crystal; system; theory; remark; result
gas-phase reaction HfI4 + B(OH)(OSiH3)2 → Hf(OB(OSiH3)2)I3 + HI; "second reactant: a molecular model of boron's hydroxyl; surface modeled: silica"; transition-state theory with Eckart tunneling on ωB97M-V//ωB97X-D3(BJ); "not checked against measurements; another of the model's groups binds in the highest saddle, which may lie too low"; "decadic logarithm of the fraction of reactive collisions in the infinite-pressure limit at 100 °C -6.6; decadic logarithm of the fraction of reactive collisions in the infinite-pressure limit at 200 °C -6.5; decadic logarithm of the fraction of reactive collisions in the infinite-pressure limit at 300 °C -6.4; decadic logarithm of the fraction of reactive collisions in the infinite-pressure limit at 400 °C -6.4"
gas-phase reaction CoCp(CO) + SiF(OH)(OSiH3)2 → CoH(OSiF(OSiH3)2)Cp(CO); "second reactant: a molecular model of a silanol beside a fluoride; surface modeled: silica"; transition-state theory with Eckart tunneling on ωB97M-V//ωB97X-D3(BJ); "not checked against measurements; needs a change of spin, so may be far slower"; "log10(k∞/k_coll) at 100 °C on the singlet surface -20.2; log10(k∞/k_coll) at 200 °C on the singlet surface -17.8; log10(k∞/k_coll) at 300 °C on the singlet surface -16.2; log10(k∞/k_coll) at 400 °C on the singlet surface -15.1"
amorphous HfO2 surface bearing 6.7 OH groups per nm²; reaction OH* + nPrCOOH → C4H7O2* + H2O (nPrCOOH = butanoic acid), surface cell area 1.19 nm², p = 10 Pa; transition-state theory on rev-vdW-DF2//r²SCAN+rVV10; "this method missed its lab check on sticking probabilities; an upper limit; no saddle was found; one patch of a glass that a learned potential made; with estimated vibrations"; log10 of the reaction probability per surface collision at 250 °C 0.0
pristine (100) surface of TiN; "reaction [CH3O]* + Mo(PhEt)2 → [CH3O]Mo(PhEt)* + PhEt (Mo(PhEt)2 = bis(ethylbenzene)molybdenum) at a full inhibitor layer of trimethoxy(propyl)silane (bound by Si(nPr)(OMe)3 → SiC5H13O2* + CH3O*; 1.7 per nm²), surface cell area 1.78 nm², p = 10 Pa"; transition-state theory on rev-vdW-DF2//r²SCAN+rVV10; "not checked against measurements; no saddle was found; the products lie above the transition state; with estimated vibrations"; log10 of the reaction probability per surface collision at 250 °C -19.4
bare W(110); "reaction Mo(PhEt)2 → C16H19Mo* + H* (by C-H scission; Mo(PhEt)2 = bis(ethylbenzene)molybdenum) at a full inhibitor layer of bis(dimethylamino)dimethylsilane (bound by SiMe2(NMe2)2 → SiC4H12N* + C2H6N*; 1.3 per nm²), 1.48 nm² cell, gas at 10 Pa"; transition-state theory on optB88-vdW//r²SCAN+rVV10; "not checked against measurements; a structure isn't fully relaxed; the inhibitors move aside, over an unknown barrier; with estimated vibrations"; log10 of the reaction probability per surface collision at 250 °C -9.0
gas-phase ligand exchange Cu(Me-amd) + SiH3N(CH3)2 → Cu(N(CH3)2) + SiH3N(C(CH3)(NCH3))(CH3); Me-amd: N,N'-dimethylacetamidinate; transition-state theory with Eckart tunneling on ωB97M-V//ωB97X-D3(BJ); "not checked against measurements; in ωB97M-V at 300 °C it's limited by the products' separation, so only an upper bound; overstated, as the saddle lies below the reactants"; "decadic logarithm of the fraction of reactive collisions in the infinite-pressure limit at 100 °C -10.7; decadic logarithm of the fraction of reactive collisions in the infinite-pressure limit at 200 °C -8.5; decadic logarithm of the fraction of reactive collisions in the infinite-pressure limit at 300 °C -7.1; decadic logarithm of the fraction of reactive collisions in the infinite-pressure limit at 400 °C -6.1"
gas-phase ligand exchange between MoOCl4 and Al(C2H5)3 to form MoO(C2H5)Cl3 and Al(C2H5)2Cl; -; transition-state theory with Eckart tunneling on ωB97M-V//ωB97X-D3(BJ); "not checked against measurements; overstated, as the saddle lies below the reactants"; "decadic logarithm of the fraction of reactive collisions in the infinite-pressure limit at 100 °C -1.8; decadic logarithm of the fraction of reactive collisions in the infinite-pressure limit at 200 °C -2.8; decadic logarithm of the fraction of reactive collisions in the infinite-pressure limit at 300 °C -3.5; decadic logarithm of the fraction of reactive collisions in the infinite-pressure limit at 400 °C -3.9"
amorphous MoO3 surface bearing 4.1 OH groups per square nanometer, a model of the native oxide on Mo metal; reaction Mo(cht)(CO)3 → Mo(cht)(CO)2* + CO (Mo(cht)(CO)3 = tricarbonyl(cycloheptatriene)molybdenum), surface cell area 1.46 nm², p = 10 Pa; transition-state theory on r²SCAN+rVV10; "this method missed its lab check on sticking probabilities; an upper limit; from a constrained structure, not a true saddle; one patch of a glass that a learned potential made; with estimated vibrations"; log10 of the reaction probability per surface collision at 250 °C -1.4